Simulation summary

Cs3CuF6 in P-1, V(F) (q = 0) (site 3 of 3), 30-atom simulation cell by HSE06 => calculated ε(lowest unoccupied) − ε(highest occupied) 2.439 eV, total spin magnetic moment of the cell 5 μB, largest local magnetic moment (spin contribution) 1.207 μB
SrMg9Y2 in R-3m, Mg(Y) (q = 0), 48-atom simulation cell by LDA => density of states within about 0.4 eV of the Fermi energy 0.792 states/eV per atom
Y2CoNiB2N2 in P-4m2, Cd(Co), 1/4 substitution by HSE06 => density of states within about 0.4 eV of the Fermi energy 0.261 states/eV per atom
Ga2AlAs3 in Cc, Te(As) (site 3 of 3), 1/24 substitution by HSE06 (remark: doubtful: it includes the strain energy of another functional's geometry) => substitutional energy 1.40 eV
AuCu in Pm-3m, (110) surface, 8.6 Å film by MACE-MPA-0 (machine-learned potential) => surface energy γ 0.89 J m-2
Ti2Mo2N3 in I4/mmm by vdW-DF3-opt1 (remark: doubtful: it includes the strain energy of another functional's geometry) => formation energy from the elements -1.33 eV atom⁻¹
TiNbW2N4 in Pmm2, neutral W vacancy (site 2 of 2), 32-atom cell, from the pure elements by r2SCAN+rVV10 (remark: doubtful: it includes the strain energy of another functional's geometry) => defect formation energy -1.16 eV
(001)-oriented YCoAl2 surface in Cmcm, 14.0 Å thin film by r²SCAN => calculated electronic band gap 0.00 eV
Mn2Cr3AlSe8 in R-3m, I(Se) (next to 3 Cr and 1 Mn), 1/16 substitution by AK13 => total spin magnetic moment of the cell 39 μB, largest local magnetic moment (spin contribution) 4.457 μB
Ga2Al4P5As in Cm by r²SCAN => calculated widest gap in the density of states around EF 1.783 eV, calculated ε(lowest unoccupied) − ε(highest occupied) 1.783 eV
In2GaBSb4 in Pmm2 by r2SCAN+SOC => density of states within about 0.4 eV of the Fermi energy 0.064 states/eV per atom
SrHfO3 in P4/mbm by GGA-PBEsol => median optical transition energy E_med 8.433 eV
Nb2VS6 in Cm by GGA-PBEsol => total magnetic moment per atom 0.21 μB/atom
SnGe3S2Te2 in Pm, Se(S) (5-fold site), 1/8 substitution by DD-r2SCANH+SOC => calculated widest gap in the density of states around EF 0.649 eV, calculated ε(lowest unoccupied) − ε(highest occupied) 0.649 eV
Al2SiO5 in Cmcm by optB86b-vdW (remark: doubtful: it includes the strain energy of another functional's geometry) => formation energy from the elements -3.07 eV atom⁻¹ [measured: Al2SiO5 (phase not stated): formation enthalpy -619.5 kcal/mol (298 K)]
(100)-oriented MgSbSe2I surface in C2/m, 13.2 Å thin film by HSEsol => conduction band minimum below the vacuum level 4.49 eV